Simulation summary

* amorphous indium-gallium oxide (3:1 In:Ga), O atom (bonded to 3 In and 1 Ga at 1.89 to 2.33 Å), pristine, quenched model 7: r2SCAN meta-GGA (remark: such values missed their lab check; a learned potential made the glass) C_Q(¹⁷O) -3.22 MHz, η (EFG) 0.65
* amorphous indium gallium zinc oxide with an atomic ratio of In:Ga:Zn = 4:1:1, O atom (of a hydroxyl; neighbours Ga at 2.05 Å (which has 6 O), In at 2.26 Å (5 O), In at 2.34 Å (6 O); H at 0.991 Å; 0.99 Å from the defect) at interstitial H (charge +1; as a hydroxyl; nearest metals Ga at 2.7 Å, In at 2.7 Å, In at 2.8 Å, In at 2.9 Å and In at 3.0 Å): HSE06 on r²SCAN geometries (remark: such values missed their lab check; a learned potential made the glass; includes a lasting rearrangement of the glass) C_Q(¹⁷O) -4.79 MHz, η (EFG) 0.69
* amorphous indium gallium zinc oxide with an atomic ratio of In:Ga:Zn = 1:4:1, O atom (bonded to 2 In, 1 Ga and 1 Zn; 2.86 Å from the defect) at an O vacancy (charge 0; the missing O was bonded to 2 Ga and 1 Zn; nearest metals Ga at 1.5 Å, Ga at 1.6 Å, Zn at 2.2 Å, Zn at 3.6 Å and Zn at 3.6 Å): LAK on r²SCAN geometries (remark: such values missed their lab check; a learned potential made the glass) C_Q(¹⁷O) 2.07 MHz
* amorphous In-Ga-Zn oxide (In:Ga:Zn = 5:1:6), O atom (bonded to 1 Ga and 2 Zn at 1.80 to 1.96 Å), defect-free, quenched sample 7: r2SCAN meta-GGA (remark: such values missed their lab check; a learned potential made the glass) C_Q(¹⁷O) 2.56 MHz, η (EFG) 0.74